Calculated properties

HfPtSi in #216, Vac_Si×, 24-atom cell, from the pure elements; optB88-vdW; formation energy 3.3 eV
(010)-oriented AsIn4P3 surface in #8, 8.4 Å film; r2SCAN; electron affinity 3.8 eV
GeOs3RuSn3 in #1; PBE; energy of mixing from Ru4GeSn3 and Os4GeSn3 in the R3 structure -5.180 meV/atom
MoS7TeW3 in #8; LDA; electron effective mass 0.58 electron masses